{"compound": "tetragonal Ir₃NiMn₄", "space_group": "I4/mmm, tetragonal", "method": "GGA-PBEsol", "ρ [g/cm3]": 13.53, "mean nearest-neighbor separation [Å]": 2.562, "lattice parameter a [Å]": 4.205, "unit cell dimension c [Å]": 11.87, "average Ni-site bond length (8 nearest neighbors) [Å]": 2.555}
{"compound": "trigonal Hg₆Cd₂S₅Te₃", "space_group": "P3m1, trigonal", "method": "r²SCAN", "ρ [g/cm3]": 6.968, "mean nearest-neighbor separation [Å]": 2.625, "lattice parameter a [Å]": 4.360, "unit cell dimension c [Å]": 28.53, "average Hg-site bond length (4 nearest neighbors) [Å]": 2.685}
{"compound": "V3Ni4", "space_group": "I4/mmm", "method": "r²SCAN", "ρ [g/cm3]": 7.920, "mean nearest-neighbor separation [Å]": 2.436, "lattice parameter a [Å]": 2.965, "unit cell dimension c [Å]": 18.50, "mean radius of the first coordination shell around the vanadium site [Å]": 2.623}
{"compound": "orthorhombic Ni₃Se₂", "space_group": "Cmcm, orthorhombic", "method": "r²SCAN", "ρ [g/cm3]": 8.059, "mean nearest-neighbor separation [Å]": 2.402, "lattice parameter a [Å]": 3.428, "lattice parameter b [Å]": 11.49, "unit cell dimension c [Å]": 6.989, "mean radius of the first coordination shell around the selenium site [Å]": 2.468, "experimental value": "Ni3Se2 (rhombohedral, R32): density = 7.2 g/cm³ (pycnometer)"}
{"compound": "cubic Au", "space_group": "Fm3̄m, cubic", "system": "under uniaxial strain of -2.4% in the [110] direction", "method": "r²SCAN", "ρ [g/cm3]": 18.65, "mean nearest-neighbor separation [Å]": 2.848, "distance from gold to the closest atom in its first coordination shell [Å]": 2.848, "experimental value": "unstrained Au (fc cubic, Fm-3m): density = 19.3 g/cm³ (293 K)"}
{"compound": "rhombohedral BiCo₂SbO₆", "space_group": "R3̄, rhombohedral", "method": "r²SCAN", "ρ [g/cm3]": 6.899, "mean nearest-neighbor separation [Å]": 2.045, "lattice parameter a [Å]": 5.280, "unit cell dimension c [Å]": 16.29, "average Co-site bond length (3 nearest neighbors) [Å]": 2.037}
{"compound": "Ca2CdZnSe4", "space_group": "Pmm2", "method": "r²SCAN", "ρ [g/cm3]": 3.934, "mean nearest-neighbor separation [Å]": 2.618}
{"compound": "PbMgZnSe3", "space_group": "P3m1", "method": "HSE", "ρ [g/cm3]": 5.114, "mean nearest-neighbor separation [Å]": 2.602, "lattice parameter a [Å]": 4.186, "unit cell dimension c [Å]": 11.42, "average Mg-site bond length (4 nearest neighbors) [Å]": 2.560}
{"compound": "orthorhombic NiSrF₄", "space_group": "Cmcm, orthorhombic", "method": "r²SCAN", "ρ [g/cm3]": 4.538, "mean nearest-neighbor separation [Å]": 2.059, "lattice parameter a [Å]": 4.076, "lattice parameter b [Å]": 14.50, "unit cell dimension c [Å]": 5.504, "average Ni-site bond length (6 nearest neighbors) [Å]": 1.984}
{"compound": "Ir8CuAg", "space_group": "P4/m", "method": "r²SCAN", "ρ [g/cm3]": 19.97, "mean nearest-neighbor separation [Å]": 2.659, "lattice parameter a [Å]": 6.081, "unit cell dimension c [Å]": 3.842, "average Ir-site bond length (12 nearest neighbors) [Å]": 2.718}
{"compound": "orthorhombic Al₃Au₃Zr₂Sc", "space_group": "Amm2, orthorhombic", "method": "r²SCAN", "ρ [g/cm3]": 8.972, "mean nearest-neighbor separation [Å]": 2.704, "lattice parameter a [Å]": 4.117, "lattice parameter b [Å]": 11.78, "unit cell dimension c [Å]": 6.865, "average Au-site bond length (9 nearest neighbors) [Å]": 2.783}
{"compound": "orthorhombic GaAuSe₂", "space_group": "Ibam, orthorhombic", "method": "r²SCAN+D3(BJ)", "ρ [g/cm3]": 7.685, "mean nearest-neighbor separation [Å]": 2.523, "lattice parameter a [Å]": 6.024, "lattice parameter b [Å]": 10.32, "unit cell dimension c [Å]": 5.902, "average Au-site bond length (8 nearest neighbors) [Å]": 2.871}
{"compound": "monoclinic SnHgCu₂SeTe₃", "space_group": "Cm, monoclinic", "method": "r²SCAN", "ρ [g/cm3]": 6.538, "mean nearest-neighbor separation [Å]": 2.549, "lattice parameter a [Å]": 8.710, "lattice parameter b [Å]": 8.725, "unit cell dimension c [Å]": 7.447, "interaxial angle β in the conventional cell [°]": 125.4}
{"compound": "rhombohedral Bi₃SbTe₆", "space_group": "R3̄m, rhombohedral", "system": "ordered, space group R3̄m, 17% unlike pairs", "method": "r²SCAN+rVV10", "ρ [g/cm3]": 7.273, "mean nearest-neighbor separation [Å]": 3.085, "lattice parameter a [Å]": 4.370, "unit cell dimension c [Å]": 125.4}
{"compound": "tetragonal FeCaSrBaS₆", "space_group": "P4₂/mmc, tetragonal", "method": "GGA-PBEsol", "ρ [g/cm3]": 3.808, "mean nearest-neighbor separation [Å]": 2.494, "lattice parameter a [Å]": 6.828, "unit cell dimension c [Å]": 9.601, "mean radius of the first coordination shell around the sulfur site [Å]": 2.222}
{"compound": "tetragonal Al₃AuPr", "space_group": "I4mm, tetragonal", "method": "GGA-PBEsol", "ρ [g/cm3]": 6.995, "mean nearest-neighbor separation [Å]": 2.632, "lattice parameter a [Å]": 4.273, "unit cell dimension c [Å]": 10.89, "average Au-site bond length (5 nearest neighbors) [Å]": 2.520}
{"compound": "trigonal SnTa₂S₂Se₄", "space_group": "P3m1, trigonal", "method": "r²SCAN+D3(BJ)", "ρ [g/cm3]": 6.897, "mean nearest-neighbor separation [Å]": 2.595, "lattice parameter a [Å]": 3.489, "unit cell dimension c [Å]": 19.65, "average Sn-site bond length (6 nearest neighbors) [Å]": 2.580}
{"compound": "hexagonal Mg₃Ir₂Sc₃", "space_group": "P6̄2m, hexagonal", "method": "r²SCAN", "ρ [g/cm3]": 6.222, "mean nearest-neighbor separation [Å]": 2.833, "lattice parameter a [Å]": 7.522, "unit cell dimension c [Å]": 3.226, "average Mg-site bond length (12 nearest neighbors) [Å]": 3.113}
{"compound": "rhombohedral Pd₃NiTe₆", "space_group": "R3m, rhombohedral", "method": "GGA-PBEsol", "ρ [g/cm3]": 8.449, "mean nearest-neighbor separation [Å]": 2.631, "lattice parameter a [Å]": 3.985, "unit cell dimension c [Å]": 49.02, "average Ni-site bond length (6 nearest neighbors) [Å]": 2.546}
{"compound": "tetragonal V₂Ta₅", "space_group": "I4/mmm, tetragonal", "method": "r²SCAN", "ρ [g/cm3]": 14.20, "mean nearest-neighbor separation [Å]": 2.768, "lattice parameter a [Å]": 3.230, "unit cell dimension c [Å]": 22.57, "average V-site bond length (8 nearest neighbors) [Å]": 2.706}
{"compound": "tetragonal Bi₂Ba₅OS", "space_group": "P4/mmm, tetragonal", "method": "HSE", "ρ [g/cm3]": 5.704, "mean nearest-neighbor separation [Å]": 3.072, "lattice parameter a [Å]": 5.187, "unit cell dimension c [Å]": 12.47, "average S-site bond length (6 nearest neighbors) [Å]": 3.451}
{"compound": "rhombohedral MnBa₃O₄", "space_group": "R3̄c, rhombohedral", "method": "r²SCAN", "ρ [g/cm3]": 5.839, "mean nearest-neighbor separation [Å]": 2.272, "lattice parameter a [Å]": 7.846, "unit cell dimension c [Å]": 16.99, "average Mn-site bond length (3 nearest neighbors) [Å]": 1.815}
{"compound": "cubic Co₄RuZr", "space_group": "F4̄3m, cubic", "system": "ε_biax = -1% in the (001) plane", "method": "GGA-PBEsol", "ρ [g/cm3]": 9.611, "mean nearest-neighbor separation [Å]": 2.468, "distance from cobalt to the closest atom in its first coordination shell [Å]": 2.327, "maximum distance from Co to its first-shell neighbors [Å]": 2.368, "strain along the (001) plane normal [%]": 1.044}
{"compound": "monoclinic AlPdF₆", "space_group": "C2/m, monoclinic", "method": "r²SCAN+rVV10", "ρ [g/cm3]": 4.429, "mean nearest-neighbor separation [Å]": 1.830, "lattice parameter a [Å]": 4.882, "lattice parameter b [Å]": 8.132, "unit cell dimension c [Å]": 4.860, "interaxial angle β in the conventional cell [°]": 106.0}